CaPt$_3$Sc$_2$ (space group P4/mmm, #123), Ni-on-Pt substitution (14-fold site), site fraction 1/12 | DFT-PBEsol | density of states N(E) averaged over approximately E$_F$ ± 0.4 eV: 0.511 states/eV per atom
RbZnInAs2 (space group C2/m), (100) surface, 13.5 Å film | HISS (remark: doubtful: it includes the strain energy of another functional's geometry) | surface energy: 0.40 J/m^2
CrPdAu2 (space group P4/mmm) | DFT-HSE06 | net spin moment: 1.10 Bohr magnetons per atom
Co$_3$Pt (space group I4/mmm, #139), (100) surface plane, thickness t = 7.2 Å | DFT-r2SCAN | density of states N(E) averaged over approximately E$_F$ ± 0.2 eV: 0.757 states/eV per atom | spin polarization near E$_F$: -65.41 % | maximum spin magnetic moment on a single atom: 2.112 Bohr magnetons
GaRu$_2$W (space group P4/mmm, #123), (110) surface plane, thickness t = 8.4 Å | DFT-r2SCAN | surface energy: 2.37 J/m^2
Ni$_2$PdSn$_4$ (space group C2/m, #12) | DFT-HSE06 | density of states N(E) averaged over approximately E$_F$ ± 0.4 eV: 0.280 states/eV per atom
Cd$_2$SSe$_2$Zn (space group P3m1, #156), (11$\bar{2}$0) surface plane, thickness t = 6.2 Å | r2SCAN+D4 | surface energy: 0.51 J/m^2
MnScSi (space group P4/nmm, #129), (100) surface plane, thickness t = 3.7 Å | DFT-r2SCAN (remark: doubtful: it includes the strain energy of another functional's geometry) | surface energy: 1.99 J/m^2
ClN$_2$Sr$_2$ (space group C2/c, #15), (010) surface plane, thickness t = 8.1 Å | r2SCAN+SOC | calculated lowest direct band-gap energy E$_{dir}$: 0.471 eV
ordered Sr$_{0.5}$Ca$_{0.5}$O$_2$ (space group C2/m, #12), (010) surface plane, thickness t = 4.7 Å | DFT-HSE06 | calculated electronic band gap: 3.74 eV
Pb3Sn2S3TeSe (space group Cm) | DFT-PBEsol | E$_f$: -0.46 eV atom⁻¹
C$_3$Hf$_4$Sb (space group P6$_3$/mmc, #194) | DFT-PBEsol (remark: doubtful) | density of states N(E) averaged over approximately E$_F$ ± 0.4 eV: 0.331 states/eV per atom
A15 Mo$_3$Pt (space group Pm$\bar{3}$n, #223) | r2SCAN+rVV10 | density of states N(E) averaged over approximately E$_F$ ± 0.4 eV: 0.971 states/eV per atom
ErInPd$_2$ (space group Fm$\bar{3}$m, #225), (110) surface plane, thickness t = 9.4 Å | DFT-r2SCAN | surface energy: 0.96 J/m^2
O$_4$Pb$_3$ (space group Pbam, #55), (100) surface plane, thickness t = 17.0 Å | vdW-DF3-opt1 | calculated electronic band gap: 1.34 eV; vs lab value: bulk O4Pb3 (red lead, P42/mbc): band gap 2.25 eV
Al$_2$GaIn$_4$N$_7$ (space group Cm, #8), Sn-on-In substitution (site 1 of 4), site fraction 1/8 | DFT-PBEsol | substitution energy E$_{sub}$: 0.56 eV